r2SCAN+rVV10 gives the reaction Zr-O + HF → Zr-F + H-O of one molecule with one Zr-O bond in amorphous Zr2Al2O7 (at one 2.12 Å bond picked for a low transition state, with the attacked Zr bonded to 6 O, and the leaving O to 2 Al and 1 Zr at angles of 108° and 130° to the bond) (remark: this method missed its lab check on reaction energies; a learned potential made the glass; other bonds change too; the search is unsure in glasses with a metal; the molecule falls apart with no barrier; the attacked bond doesn't fully break) a free energy of reaction (each gas at 1 bar, 25 °C) of -0.49 eV, a free energy of reaction (each gas at 1 bar, 400 °C) of 0.11 eV and a free energy of reaction (each gas at 1 bar, 900 °C) of 0.89 eV.
r2SCAN+rVV10 predicts that the reaction Al-O + H2 → Al-H + H-O of one molecule with one Al-O bond in amorphous-phase Al₂O₃ (attack on Al bonded to 5 O, cleaving one typical 1.79 Å bond to O that links 3 Al, at 121° and 129° to that bond) (remark: this method missed its lab check on reaction energies; a learned potential made the glass; other bonds change too; the search is unsure in glasses with a metal; the attacked bond doesn't fully break) has a free energy of reaction (each gas at 1 bar, 25 °C) of 2.53 eV, a free energy of reaction (each gas at 1 bar, 400 °C) of 3.03 eV and a free energy of reaction (each gas at 1 bar, 900 °C) of 3.70 eV.
r2SCAN+rVV10 predicts that the reaction Si-N + CH3OH → Si-OCH3 + H-N of one molecule with one Si-N bond in hydrogenated amorphous silicon carbonitride (SiCN:H) with 39% H (modelled as Si36N22C28H54) (at one 1.77 Å bond picked as typical, with the attacked Si bonded to 1 N and 3 C, and the leaving N to 3 Si at angles of 113° and 119° to the bond) (remark: this method missed its lab check on reaction energies; the glass is a bond-switching model) has a free energy of reaction (each gas at 1 bar, 25 °C) of 1.03 eV, a free energy of reaction (each gas at 1 bar, 400 °C) of 1.70 eV and a free energy of reaction (each gas at 1 bar, 900 °C) of 2.54 eV.
r2SCAN+rVV10 gives the reaction Si-O + HCl → Si-Cl + H-O of one molecule with one Si-O bond in fluorosilicate glass (SiOF) with 7% F (modelled as Si36F8O68) (at one 1.62 Å bond picked as typical, with the attacked Si bonded to 4 O, and the leaving O to 2 Si at an angle of 142° to the bond) (remark: this method missed its lab check on reaction energies; the glass is a bond-switching model) a free energy of reaction (each gas at 1 bar, 25 °C) of 1.52 eV, a free energy of reaction (each gas at 1 bar, 400 °C) of 2.05 eV and a free energy of reaction (each gas at 1 bar, 900 °C) of 2.73 eV.